A N–Ga defect pair (N(O)–Ga(Al)) in alpha-aluminum(III) oxide (charge 0, spin 1/2, about C1 symmetry, nucleus: O with 4 Al at 1.87 to 2.02 Å, 2.66 Å from the atom with the most spin) was studied in r2SCAN on HSE06 geometries, where its eQV_zz/h at the ¹⁷O nucleus equals 2.30 MHz and its spin density integrated over the atom's Voronoi cell equals 0.047 electrons.